DFT results

Calculations on ZrO₂:Co (Pca2₁, 3.12% cation-site substitution, 1.56% of O sites vacant for charge balance) (fully relaxed, single Zr₃₁CoO₆₃ SQS) with LDA (remark: not checked against measurements) yield an a lattice parameter of 5.204 Å, a unit-cell parameter b of 5.012 Å and a cell length c of 5.039 Å.